compound & case & functional & remark & (+2/+1) charge transition level above the VBM of amorphous InGa$_{3}$Zn$_{2}$O$_{8}$ [eV] \\
\hline
oxygen interstitial close to the amorphous HfO$_{2}$/amorphous InGa$_{3}$Zn$_{2}$O$_{8}$ interface & 0.0 Å into the amorphous HfO2 from interface 2, bonded to 2 O at charge +2, bonded to 2 Hf + 1 In + 1 Zn at charge -2 & HISS & one site in one model; the glass itself may hold the carrier; its depth differs with its charge; the same calculation in HSE06 missed its lab check & 0.82 \\